When the gas-phase dissociative ionization e⁻ + SeCl(NEt2) → SeCl⁺ + NEt2 + 2 e⁻ is calculated with PBE0-D3(BJ)//ωB97X-D3(BJ) (remark: not checked against measurements), the 0 K thermochemical threshold energy is 11.54 eV.

When the aqueous cleavage of the Si-Ge bond of SiH2-Ge on an edge of a ten-atom cage cut from silicon and capped with H, as on a (100) face, with Si elsewhere (a cluster model of SiGe) by water (3 further explicit waters, in pure water, direct path with no adduct) is calculated with PBE0-D3(BJ)/SMD//B3LYP-D4 (remark: this method missed its lab check), the ΔG_RC relative to isolated reactants (T = 25 °C) is 17.0 kJ mol⁻¹, the Gibbs energy of the first transition state relative to the separated reactants (Si-O forms, Si-Ge breaks and 2 H transfers, 25 °C) is 94.4 kJ/mol, the intermediate free energy referenced to the free reactants (bond broken, entering group bonded to the centre, 25 °C) is 84.3 kJ mol⁻¹, the relative Gibbs energy of TS2 (2 H transfers, 25 °C, separated reactants = 0) is 90.3 kJ mol⁻¹ and the Gibbs energy ΔG of the post-reactive complex relative to the reactants at infinite separation (25 °C) is 3.6 kJ mol⁻¹.

When the Ge-Ge pair (Ge_Zr–Ge_Zr) in baddeleyite (zirconia) (charge -1, spin 1/2, about C1 symmetry, nucleus: Zr with 7 O at 2.05 to 2.27 Å, 3.64 Å from the atom with the most spin) is calculated with HSE06 hybrid DFT (remark: this charge is never the stable one), the C_Q(⁹¹Zr) is -20.3 MHz, the η_EFG is 0.61, the site spin magnetisation (Voronoi-cell integration) is 0.009 electrons, the site-projected net spin of s character (PAW sphere) is 0.002 electrons, the spin-up minus spin-down p occupation in the atom's PAW sphere is 0.001 electrons and the d contribution to the site's PAW-sphere spin magnetisation is 0.007 electrons.

When the recoil ejection of H2O from the surface of amorphous HfO2 slab, bare before 5.0 HBr per nm² were added (kick along the outward normal to the group H2O as a whole, which has 1 O-Hf bond to the surface and whose O lies 3.60 Å below the highest atom, 1.19 nm² cell at 0 K, one trajectory after a recoil of 4.162 eV) is calculated with r2SCAN molecular dynamics (remark: may be off, as the trajectory didn't conserve energy well; a learned potential made the glass), the potential energy change at 146.87 fs is 2.41 eV, the potential energy change at 177.6 fs is 3.11 eV, the potential energy change at 207.6 fs is 3.32 eV and the potential energy change at 236.1 fs is 3.02 eV.

We ran r2SCAN on r2SCAN+rVV10 geometries on the reaction Hf-O + NH3 → Hf-NH2 + H-O of one molecule with one Hf-O bond in Hf2Si2O5N2 with an amorphous structure (at one 2.02 Å bond picked for a low transition state, with the attacked Hf bonded to 6 O, and the leaving O to 2 Hf at an angle of 104° to the bond) (remark: not checked against measurements; a learned potential made the glass; other bonds change too; the search is unsure in glasses with a metal; includes a lasting rearrangement of the glass) and found that its energy of the unreacted molecule adjacent to the bond vs. the isolated molecule and guest-free glass is -0.21 eV.

We ran harmonic transition-state theory on optB88-vdW//rev-vdW-DF2 on the surface reaction SiH3CH3* → SiH2CH3* + H* on NiSi (111), Ni/Si-terminated, carrying 1.9 Cp per nm² beforehand (1.54 nm² cell) (remark: the same calculation in rev-vdW-DF2 missed its lab check on clean surfaces' barriers) and found that its common logarithm of the rate constant of the back reaction in s⁻¹ per site, at 300 °C and unit coverages is -1.2.

We ran r2SCAN ΔSCF on r2SCAN+rVV10 geometries on a surface W atom (bonded to 10 W, and to F and S of the adsorbate; 0.1 Å above the adsorbate-free surface's top heavy atom) beside reacted SF4 (split into S (on W) and 4 × F (on W)) on uncovered (110) face of tungsten (coverage 0.88 per nm²) (remark: its lab check passed, but had no case like this; other products may be lower) and found that its binding energy of the W 4f7/2 photoemission line (zero at the Fermi level, calibrated using one measured line) is 31.64 eV, its XPS chemical shift of W 4f7/2 from the substrate component is 0.25 eV, its W 4f7/2 initial-state shift vs. the substrate line is 0.44 eV and its final-state term of ΔE_B(W 4f7/2) relative to the substrate peak is -0.19 eV.

When an O atom (bonded to 3 Zr at 2.00 to 2.14 Å; 2.8 Å from the defect's centre; 4.2 Å into the amorphous ZrO2 from the interface) at an O vacancy (charge 0; 5.6 Å into the amorphous ZrO2 from the interface) in a stack of bilayer of a-ZrO2 on top of a-Al2O3 is calculated with PBEsol ΔSCF on HSE06 geometries (remark: atoms' shifts narrowly missed their lab check; one small model of the interface), the E_B − ⟨E_B⟩ for O 1s (average taken inside the amorphous ZrO2 without the defect) is -0.32 eV, the O 1s ΔBE (initial-state part, ref. mean BE inside a-ZrO2 without the defect) is -0.26 eV and the O 1s binding energy shift arising from final-state effects, relative to the average line inside the amorphous ZrO2 in the absence of the defect is -0.06 eV.

We ran r2SCAN with semicore states on an O atom (bonded to 3 Ga at 1.83 to 1.98 Å) in amorphous oxide of Ga and Zn in the atomic ratio 1:1 (defect-free, quenched sample 8) (remark: such values missed their lab check; a learned potential made the glass) and found that its electric quadrupole coupling constant C_Q of the O-17 nucleus is 4.58 MHz.

We ran r2SCAN meta-GGA on Si migration by the vacancy mechanism in Ta2AlC (P63/mmc) (on Al's site, paired with a vacancy of Al) (remark: this method missed its lab check; diffusion in real samples may be far faster) and found that its activation energy of diffusion with equilibrium vacancies, referenced to bulk Al is 3.44 eV.

We ran LAK on r2SCAN geometries on an O atom (bonded to 1 In and 3 Zn at 1.89 to 2.20 Å) in amorphous oxide of In and Zn in the atomic ratio 1:2 (defect-free, quenched sample 4) (remark: such values missed their lab check; a learned potential made the glass; the sign means little, as η is near 1) and found that its electric quadrupole coupling constant C_Q of the O-17 nucleus is 1.20 MHz.

We ran HISS on F_i defect in amorphous Ga-Zn oxide, cation ratio Ga:Zn = 5:1 (at a site where it rests at charge -1 as a fluoride ion, with F bonded to Ga at 2.09 Å, Ga at 2.10 Å, Ga at 2.23 Å, Ga at 2.30 Å, Fermi level at the conduction band minimum, against ½F2) (remark: a learned potential made the glass; not checked against measurements; one site in one model) and found that its formation energy in charge state -1 is -4.14 eV.

When the reaction O-H* + Ta(NMe2)5 → O-Ta(NMe2)4* + HNMe2 (first ligand exchange) on amorphous SiO2 surface with 4.1 OH groups per square nanometer (1.45 nm² cell) is calculated with HSE06-D3(BJ)//r2SCAN+rVV10 (remark: r2SCAN+rVV10 missed its lab check on barriers; a barrierless path may exist; a lower path may exist; one patch of a glass that a learned potential made), the E(TS) − E(adsorbed reactants) is 0.03 eV, the transition-state energy relative to the separated reactants is -1.26 eV, the reverse barrier height measured from the adsorbed product state is 0.61 eV and the overall barrier for reaction and desorption, taken as the largest uphill energy difference from any earlier to any later state is 0.21 eV.

When the reaction Ru(dmbd)(CO)3* → Ru(CH3C(CH)C(CH2)CH3)(CO)3* + H* on Ru(0001) precovered with 3.8 CO per nm² (1.59 nm² cell, dmbd: 2,3-dimethylbutadiene) is calculated with harmonic transition-state theory on rev-vdW-DF2 (remark: this method missed its lab check on clean surfaces' barriers; a ligand is bound by another atom than usual; an adsorbed state may be short-lived; may be too fast, as any rise to the separated fragments isn't counted), the log10 of the rate constant of the forward reaction in s⁻¹ at 200 °C is 10.7, the log10 of the rate constant of the forward reaction in s⁻¹ at 300 °C is 11.1 and the log10 of the rate constant of the forward reaction in s⁻¹ at 400 °C is 11.5.

We ran harmonic transition-state theory on RPBE//rev-vdW-DF2 on the CH3CHCH2N(CH3)CH3* → CH3CHCHN(CH3)CH3* + H* step on the (101) face of Al/Cu-terminated θ-CuAl2 and found that its log10 of the rate constant of the forward reaction in s⁻¹ at 200 °C is 6.3, its log10 of the rate constant of the forward reaction in s⁻¹ at 300 °C is 7.7, its log10 of the rate constant of the forward reaction in s⁻¹ at 400 °C is 8.8 and its common logarithm of the rate constant of the back reaction in s⁻¹ per site, at 300 °C and unit coverages is 7.0.

When the elementary step AlCl2* + NiCl2* → AlCl3* + NiCl* on Al-terminated NiAl(100) is calculated with rev-vdW-DF2 (remark: the saddle has no imaginary mode on a rigid slab; the saddle is only one stage's, and another may be higher; DFT didn't follow the whole path), the Ni-Cl bond length in the transition state (breaking bond) is 2.36 angstrom, the transition-state Al–Cl distance for the bond being formed is 3.42 angstrom, the net atomic Bader charges summed over the adsorbate in the transition state is -3.04 e and the ZPE correction to the forward barrier is -0.01 eV.

When interstitial Ir diffusion in Ta4N5 (I4/m, #87) is calculated with r2SCAN meta-GGA (remark: not checked against measurements), the E_m along [001] is 4.26 eV, the upper bound on the 3D migration barrier is 4.44 eV and the solution energy at the highest saddle point, relative to bulk Ir is 8.72 eV.

When a C atom (bonded to 2 H, C and Si) of intact adsorbed (3-aminopropyl)triethoxysilane on amorphous Al2O3 with a surface OH density of 7.2 nm⁻² (coverage 0.45 per nm²) is calculated with HSE06 ΔSCF on r2SCAN+rVV10 geometries (remark: its lab check passed, but had no case like this; one small patch, and a learned potential made the glass; the surface is metastable, as it has a lower form), the C 1s core-level binding energy (CLBE, from the surface's pre-adsorption vacuum level, aligned to one measured peak) is 289.58 eV.

When the reaction CH3* + H* → CH4(g) (recombinative desorption) at facing atoms of two dimer rows (Si-CH3 and Si-H) on otherwise H-covered Si(001)-2×1 (2.36 nm² cell) is calculated with r2SCAN+rVV10 (remark: its k-points omit Γ, so the gap may be too wide), the vacuum-aligned lowest empty level of the slab after reaction and purge of any gaseous product is -3.91 eV.

When a Zn atom (bonded to 3 O and 1 H; to 4 O without the defect; 1.84 Å from the defect) at an O vacancy holding one H (charge +1; as H on metal; the missing O was bonded to 1 In, 1 Ga and 1 Zn; nearest metals Ga at 2.1 Å, Zn at 2.1 Å, In at 2.7 Å, Ga at 2.7 Å and Zn at 3.1 Å) in amorphous oxide with a metal composition of In:Ga:Zn = 1:4:1 is calculated with LAK on r2SCAN geometries (remark: such values missed their lab check; a learned potential made the glass), the ⁶⁷Zn quadrupole coupling C_Q (eQV_zz/h) is 27.5 MHz.

When solid Os(C9H12)(C6H10)(CO) (C9H12 has SMILES C1=CC2CC=CC(C1)C2, C6H10 has SMILES C=C(C)C(=C)C) (molecular crystal, space group P-1, 2 formula units per primitive cell, hypothetical packing copied from the Ru analogue) is calculated with r2SCAN-D4//rev-vdW-DF2 (remark: the same calculation in rev-vdW-DF2 missed its lab check on differences between like compounds; melting and decomposition are ignored; this method overstates metal-organics' vapor pressures, on average over tenfold), the log10 vapour pressure (Pa) at 25 °C is -0.7, the log10 vapour pressure (Pa) at 75 °C is 1.7, the log10 vapour pressure (Pa) at 125 °C is 3.5, the log10 vapour pressure (Pa) at 175 °C is 4.9 and the temperature at which the vapour pressure of the solid reaches 1 Torr is 359 K.

We ran HISS on an O vacancy with added N near the SiO2/GaN(1-100) interface (0.7 Å into the amorphous SiO2 from interface 1) (remark: one site in one model; includes a wider rearrangement of the stack; not checked against measurements) and found that its E_b(N) at constant q = 0 (vs. free N atom, E_b > 0 means bound) is 4.62 eV and its binding energy with respect to free atomic nitrogen for a Fermi level at the GaN conduction-band edge (positive means favourable) is 6.54 eV.

We ran r2SCAN meta-GGA on interstitial-type H defect near the boundary of non-crystalline Y2O3 on non-crystalline SiO2 (3.9 Å into the amorphous SiO2 from interface 1, bonded to 1 O at charge +1, bonded to 1 Si at charge -1, Fermi level at the VBM of amorphous Y2O3, against H2 molecules) (remark: one site in one model; its depth differs with its charge; not checked against measurements) and found that its defect formation energy in charge state -1 is 3.80 eV.

We ran r2SCAN meta-GGA on the F-B pair (F_i–B_Ga) in gallium nitride (GaN) (charge -1, C3v symmetry, local vibrational mode: the highest of 7, shared by the defect's B and F) and found that its kinetic energy distribution (KED) fraction for the B atom in the defect is 0.65, its kinetic energy distribution (KED) fraction for the F atom in the defect is 0.31, its modal KE fraction (N neighbour, 2.16 Å from defect F) is 0.02 and its vibration angle of the defect's B atom with respect to the c-axis is 1 °.

When the second transition state in the aqueous cleavage of the Si-Br bond of Si(SiH3)3-Br (a cluster model of silicon after a halogen's etch) by acid hydrolysis with H3O⁺ (6 further explicit waters, etchant at 1 mol/L, associative path; at this point: Si-Br breaks and H transfer) is calculated with ωB97M-V/SMD//B3LYP-D4, the Wiberg bond index of the Si–Br bond to the leaving group is 0.22, the IAO charge on the central Si atom is 0.36 e and the leaving-bromine IAO charge is -0.71 e.

When a Cl atom (bonded to Ti of the surface) of reacted WCl5 (split into Cl4W (on Si and Ti) and Cl (on Ti)) on clean C54-TiSi2(001) (coverage 0.64 per nm²) is calculated with r2SCAN on r2SCAN+rVV10 geometries (remark: the thin slab distorts; the surface is metastable, as it has a lower form; other products may be lower), the Bader atomic charge q(Cl) in the electronic ground state is -0.63 e, the Bader atomic charge q(Cl) in the core-hole final state, hole charge counted is -0.01 e and the screening electrons gained by the adsorbate with the core hole (Bader count, which overstates charge transfer) is 0.45.

We ran r2SCAN meta-GGA on F incorporated on the O sublattice (F_O) in hafnon (hafnium silicate) (net spin 1 μB at charge 0 and 0 μB at charge -1) (remark: one charge is never the lowest (negative U)) and found that its mass-weighted structural difference ΔQ = (Σ m_i ΔR_i²)^½ between charge states 0 and -1 is 2.49 amu^½ Å and its largest atom displacement on changing charge state, 0/-1 is 0.18 angstrom.

We ran HSE06 hybrid DFT on the H-Y pair (H_i–Y_Zr) in HZO (HfZrO4) (Pc, #7) (net spin 1 μB at charge +1 and 0 μB at charge 0, in a metastable form at charge 0) (remark: the same atoms are lower as another defect; the host also self-traps holes; from an extrapolated curve; such barriers missed their lab check, and real ones can be far lower) and found that its classical hole trapping barrier from configuration-coordinate potential energy curves, defect charge 0 before capture is 0.08 eV and its E_b (Marcus), hole capture, q = 0 is 0.10 eV.

When Ti incorporated on the B sublattice (Ti_B) in c-boron arsenide (charge -1, 2 unpaired electrons, Ti relaxed off the site, like an interstitial beside a vacancy) is calculated with DFT (PBEsol) (remark: from a small supercell, whose images affect the defect strongly; sensitive to a small gap between the defect's levels), the Ti–B stretching force constant for the 3 nearest B atoms among the neighbors of Ti and of its initial site is 6.2 eV/Å², the Ti–As stretching force constant for the 3 nearest As atoms among the neighbors of Ti and of its initial site is 8.8 eV/Å², the stretching constant k(Ti–As) for the 4th–6th nearest As among atoms neighboring Ti or its starting site is 6.2 eV/Å² and the Ti–As stretching force constant for the 7th nearest As among the neighbors of Ti and of its initial site is 0.6 eV/Å².

When an O atom (bonded to 1 In and 3 Zn; 3.63 Å from the defect) at an O vacancy (charge +2; the missing O was bonded to 1 Ga and 2 Zn; nearest metals Zn at 2.2 Å, Ga at 2.7 Å, Zn at 2.8 Å, Zn at 3.0 Å and Ga at 3.5 Å) in amorphous InGaZnO4 cooled from the melt at 3 K/ps is calculated with r2SCAN meta-GGA (remark: not checked against measurements; a learned potential made the glass; includes a lasting rearrangement of the glass; without the cell's charged background, about 0.2 eV higher per unit of positive charge; with the core hole its sign may differ), the initial-state contribution to the O 1s binding energy shift from the average over O atoms in the defect-free film is 0.18 eV and the initial-state O 1s core-level binding energy shift relative to the same atom in the defect-free structure is -0.04 eV.

We ran HSE06 ΔSCF on r2SCAN geometries on the nearest metal to an H on metal at interstitial H (charge -1) in amorphous oxide with a metal composition of In:Ga:Zn = 5:1:3 (remark: not checked against measurements; a learned potential made the glass; without the cell's charged background, about 0.2 eV higher per unit of positive charge; some sites include a lasting rearrangement of the glass; most sites probably have a lower form) and found that its ΔE_B(Zn 2p) relative to the Zn average in the defect-free film (minimum of 11 Zn sites) is -0.34 eV, its Zn 2p core-level binding energy shift relative to the Zn average in the defect-free film (maximum over 11 sites where the atom is Zn) is 0.17 eV, its Zn 2p XPS binding energy shift from the zinc average of the defect-free film, mean of the 4 sites coordinated to 3 O and 1 H is -0.04 eV and its Zn 2p XPS binding energy shift from the zinc average of the defect-free film, mean of the 7 sites coordinated to 4 O and 1 H is -0.08 eV.

When the aqueous cleavage of the B-O bond of BF2-OSi(OH)3 (a cluster model of borosilicate glass) by OH⁻ with N(CH3)4⁺ (3 further explicit waters, etchant at 1 mol/L, its parts already together, associative path) is calculated with ωB97M-V/SMD//B3LYP-D4 (remark: this method missed its lab check; no saddle was found, so a constrained structure stands in for it; in ωB97M-V/SMD it lies below a neighboring minimum, so is no barrier from that side), the Gibbs free energy of the first transition state (B-O bond formation and 2 H transfers) relative to the separated reactants at 25 °C is -29.3 kJ mol⁻¹.